Calculated properties

Task: estimate the r²SCAN result for AlMg$_{2}$ [Cmcm].
Answer: Al 3p electron count per atom (filled states) 2.9 and DOS-weighted average of E − E$_{F}$ over occupied Al 3p states -3.18 eV

Task: estimate the r²SCAN result for O$_{5}$Sb$_{5}$Sm$_{9}$ [P4/n].
Answer: O 2p electron count per atom (filled states) 4.8 and DOS-weighted average of E − E$_{F}$ over occupied O 2p states -5.68 eV

Q: What does r²SCAN give for Ge$_{2}$LaPd [Cmcm]?
A: The La 5d electron count per atom (filled states) is 2.1, the DOS-weighted average of E − E$_{F}$ over occupied La 5d states is -2.44 eV, the La 4f electron count per atom (filled states) is 0.2, the DOS-weighted average of E − E$_{F}$ over occupied La 4f states is -1.72 eV, the Pd 4d electron count per atom (filled states) is 9.2 and the DOS-weighted average of E − E$_{F}$ over occupied Pd 4d states is -3.82 eV.

Task: estimate the r2SCAN+U result for CrDyO$_{6}$Te [P$\bar{3}$1c].
Answer: Te 5p electron count per atom (filled states) 1.2, centroid of the occupied Te 5p PDOS (E$_{VBM}$ = 0) -6.15 eV, O 2p electron count per atom (filled states) 5.0 and centroid of the occupied O 2p PDOS (E$_{VBM}$ = 0) -3.24 eV

Q: What does r²SCAN give for AlCoLa [C2/m]?
A: The Al 3p electron count per atom (filled states) is 2.2 and the DOS-weighted average of E − E$_{F}$ over occupied Al 3p states is -2.13 eV.

Task: estimate the r²SCAN result for Tl4Cd3F10 [I4/mmm].
Answer: F 2p electron count per atom (filled states) 5.7 and centroid of the occupied F 2p PDOS (E$_{VBM}$ = 0) -2.23 eV

Q: What does r²SCAN give for HK$_{3}$O$_{8}$Se$_{2}$ [C2/c]?
A: The O 2p electron count per atom (filled states) is 4.9 and the centroid of the occupied O 2p PDOS (E$_{VBM}$ = 0) is -1.87 eV.

Task: estimate the r²SCAN result for CaIn$_{7}$Pt$_{2}$ [I4/mmm].
Answer: Pt 5d electron count per atom (filled states) 9.0, DOS-weighted average of E − E$_{F}$ over occupied Pt 5d states -3.53 eV, In 5s electron count per atom (filled states) 1.2, DOS-weighted average of E − E$_{F}$ over occupied In 5s states -5.58 eV, In 5p electron count per atom (filled states) 2.0 and DOS-weighted average of E − E$_{F}$ over occupied In 5p states -3.25 eV

Q: What does r²SCAN give for MnN$_{6}$Na$_{3}$Np$_{2}$ [C2/m]?
A: The N 2p electron count per atom (filled states) is 3.9 and the centroid of the occupied N 2p PDOS (E$_{VBM}$ = 0) is -2.67 eV.

Task: estimate the r²SCAN result for Mn2ZnIn [P4/mmm].
Answer: In 5p electron count per atom (filled states) 3.1 and DOS-weighted average of E − E$_{F}$ over occupied In 5p states -3.42 eV

Q: What does r²SCAN give for Nb2CrFe [P4/mmm]?
A: The Nb 4d electron count per atom (filled states) is 4.3, the DOS-weighted average of E − E$_{F}$ over occupied Nb 4d states is -2.38 eV, the Cr 3d electron count per atom (filled states) is 5.2, the DOS-weighted average of E − E$_{F}$ over occupied Cr 3d states is -1.61 eV, the Fe 3d electron count per atom (filled states) is 6.8 and the DOS-weighted average of E − E$_{F}$ over occupied Fe 3d states is -2.13 eV.

Q: What does r²SCAN give for Hf$_{7}$O$_{16}$Si [P$\bar{1}$]?
A: The Hf 5d electron count per atom (filled states) is 1.7, the centroid of the occupied Hf 5d PDOS (E$_{VBM}$ = 0) is -3.37 eV, the Si 3p electron count per atom (filled states) is 0.9, the centroid of the occupied Si 3p PDOS (E$_{VBM}$ = 0) is -4.57 eV, the O 2p electron count per atom (filled states) is 5.0 and the centroid of the occupied O 2p PDOS (E$_{VBM}$ = 0) is -2.43 eV.

Task: estimate the r2SCAN+rVV10 result for At$_{8}$Fe$_{3}$ [C2/m].
Answer: Fe 3d electron count per atom (filled states) 6.3, centroid of the occupied Fe 3d PDOS (E$_{VBM}$ = 0) -3.62 eV, At 6p electron count per atom (filled states) 5.3 and centroid of the occupied At 6p PDOS (E$_{VBM}$ = 0) -1.91 eV

Q: What does r²SCAN give for Cl$_{4}$Hg$_{3}$O [P2$_{1}$3]?
A: The Hg 5d electron count per atom (filled states) is 9.8, the centroid of the occupied Hg 5d PDOS (E$_{VBM}$ = 0) is -5.08 eV, the O 2p electron count per atom (filled states) is 5.1, the centroid of the occupied O 2p PDOS (E$_{VBM}$ = 0) is -2.51 eV, the Cl 3p electron count per atom (filled states) is 5.6 and the centroid of the occupied Cl 3p PDOS (E$_{VBM}$ = 0) is -1.46 eV.

Q: What does r²SCAN give for AsN$_{2}$S$_{3}$Sc$_{6}$ [C2/m]?
A: The N 2p electron count per atom (filled states) is 4.3, the DOS-weighted average of E − E$_{F}$ over occupied N 2p states is -4.21 eV, the S 3p electron count per atom (filled states) is 4.8 and the DOS-weighted average of E − E$_{F}$ over occupied S 3p states is -4.91 eV.

Q: What does r²SCAN give for Mo$_{3}$Nb$_{6}$Ta [P2$_{1}$/m]?
A: The Ta 5d electron count per atom (filled states) is 3.9, the DOS-weighted average of E − E$_{F}$ over occupied Ta 5d states is -1.76 eV, the Nb 4d electron count per atom (filled states) is 4.2, the DOS-weighted average of E − E$_{F}$ over occupied Nb 4d states is -1.88 eV, the Mo 4d electron count per atom (filled states) is 5.3 and the DOS-weighted average of E − E$_{F}$ over occupied Mo 4d states is -1.93 eV.

Q: What does r²SCAN give for MnRhAs6 [C2/m]?
A: The As 4p electron count per atom (filled states) is 3.4 and the DOS-weighted average of E − E$_{F}$ over occupied As 4p states is -3.79 eV.

Task: estimate the r²SCAN result for Al$_{4}$Ir$_{4}$Sr$_{3}$ [I$\bar{4}$3m].
Answer: Ir 5d electron count per atom (filled states) 8.3, DOS-weighted average of E − E$_{F}$ over occupied Ir 5d states -2.55 eV, Al 3p electron count per atom (filled states) 2.3 and DOS-weighted average of E − E$_{F}$ over occupied Al 3p states -2.55 eV

Q: What does r²SCAN give for BaMgRhAl2 [P4/mmm]?
A: The Ba 5p electron count per atom (filled states) is 5.9, the DOS-weighted average of E − E$_{F}$ over occupied Ba 5p states is -13.94 eV, the Rh 4d electron count per atom (filled states) is 8.7, the DOS-weighted average of E − E$_{F}$ over occupied Rh 4d states is -3.25 eV, the Al 3p electron count per atom (filled states) is 2.4 and the DOS-weighted average of E − E$_{F}$ over occupied Al 3p states is -2.48 eV.

Task: estimate the r²SCAN result for BaIn$_{2}$PtZn [P4/nmm].
Answer: In 5s electron count per atom (filled states) 1.4, DOS-weighted average of E − E$_{F}$ over occupied In 5s states -5.49 eV, In 5p electron count per atom (filled states) 2.5 and DOS-weighted average of E − E$_{F}$ over occupied In 5p states -2.47 eV

Task: estimate the r2SCAN+U result for Cu$_{2}$NiO$_{5}$Si [C2/m].
Answer: Cu 3d electron count per atom (filled states) 9.2, centroid of the occupied Cu 3d PDOS (E$_{VBM}$ = 0) -2.38 eV, Ni 3d electron count per atom (filled states) 8.2, centroid of the occupied Ni 3d PDOS (E$_{VBM}$ = 0) -3.54 eV, Si 3p electron count per atom (filled states) 0.9 and centroid of the occupied Si 3p PDOS (E$_{VBM}$ = 0) -5.73 eV

Q: What does r²SCAN give for BiGeLaRh$_{2}$ [P4/nmm]?
A: The Bi 6p electron count per atom (filled states) is 3.2 and the DOS-weighted average of E − E$_{F}$ over occupied Bi 6p states is -3.63 eV.

Q: What does r²SCAN give for FS$_{2}$SnSr [P4/nmm]?
A: The F 2p electron count per atom (filled states) is 5.8 and the DOS-weighted average of E − E$_{F}$ over occupied F 2p states is -4.68 eV.

Task: estimate the r²SCAN result for GeNi$_{3}$Y$_{4}$ [Pmm2].
Answer: Ge 4p electron count per atom (filled states) 3.3 and DOS-weighted average of E − E$_{F}$ over occupied Ge 4p states -2.42 eV

Task: estimate the r²SCAN result for Ge$_{2}$NdPt$_{2}$ [P4/nmm].
Answer: Ge 4p electron count per atom (filled states) 2.8 and DOS-weighted average of E − E$_{F}$ over occupied Ge 4p states -3.99 eV

Q: What does r2SCAN+U+rVV10 give for Cl$_{4}$OTlW [C2/m]?
A: The Tl 6s electron count per atom (filled states) is 1.9, the centroid of the occupied Tl 6s PDOS (E$_{VBM}$ = 0) is -3.60 eV, the Tl 6p electron count per atom (filled states) is 0.6, the centroid of the occupied Tl 6p PDOS (E$_{VBM}$ = 0) is -3.27 eV, the W 5d electron count per atom (filled states) is 3.5 and the centroid of the occupied W 5d PDOS (E$_{VBM}$ = 0) is -4.57 eV.

Q: What does r²SCAN give for BaMg3Ni [Pm-3m]?
A: The Ba 5p electron count per atom (filled states) is 6.0, the DOS-weighted average of E − E$_{F}$ over occupied Ba 5p states is -13.96 eV, the Ni 3d electron count per atom (filled states) is 9.2 and the DOS-weighted average of E − E$_{F}$ over occupied Ni 3d states is -1.55 eV.

Task: estimate the r²SCAN result for AuPdSb [I4mm].
Answer: Pd 4d electron count per atom (filled states) 9.4, DOS-weighted average of E − E$_{F}$ over occupied Pd 4d states -2.91 eV, Au 5d electron count per atom (filled states) 9.7, DOS-weighted average of E − E$_{F}$ over occupied Au 5d states -4.74 eV, Sb 5s electron count per atom (filled states) 1.8 and DOS-weighted average of E − E$_{F}$ over occupied Sb 5s states -9.41 eV

Q: What does r²SCAN give for LuPtSn [P$\bar{6}$2m]?
A: The Lu 5d electron count per atom (filled states) is 2.1, the DOS-weighted average of E − E$_{F}$ over occupied Lu 5d states is -3.07 eV, the Lu 4f electron count per atom (filled states) is 14, the DOS-weighted average of E − E$_{F}$ over occupied Lu 4f states is -5.19 eV, the Pt 5d electron count per atom (filled states) is 9.0 and the DOS-weighted average of E − E$_{F}$ over occupied Pt 5d states is -3.83 eV.

Task: estimate the r²SCAN result for GaNiTm [Pnma].
Answer: Tm 5d electron count per atom (filled states) 2.2, DOS-weighted average of E − E$_{F}$ over occupied Tm 5d states -2.56 eV, Ni 3d electron count per atom (filled states) 8.8, DOS-weighted average of E − E$_{F}$ over occupied Ni 3d states -1.92 eV, Ga 4s electron count per atom (filled states) 1.2 and DOS-weighted average of E − E$_{F}$ over occupied Ga 4s states -6.79 eV

Q: What does r2SCAN+rVV10 give for Cs2Sc2NpTe6 [C2/m]?
A: The Te 5s electron count per atom (filled states) is 1.8, the centroid of the occupied Te 5s PDOS (E$_{VBM}$ = 0) is -10.13 eV, the Te 5p electron count per atom (filled states) is 4.7 and the centroid of the occupied Te 5p PDOS (E$_{VBM}$ = 0) is -1.62 eV.

Q: What does r²SCAN give for Au$_{2}$Ge$_{7}$Ni$_{4}$ [C2/m]?
A: The Ni 3d electron count per atom (filled states) is 8.9, the DOS-weighted average of E − E$_{F}$ over occupied Ni 3d states is -2.57 eV, the Au 5d electron count per atom (filled states) is 9.6, the DOS-weighted average of E − E$_{F}$ over occupied Au 5d states is -5.05 eV, the Ge 4s electron count per atom (filled states) is 1.5 and the DOS-weighted average of E − E$_{F}$ over occupied Ge 4s states is -8.98 eV.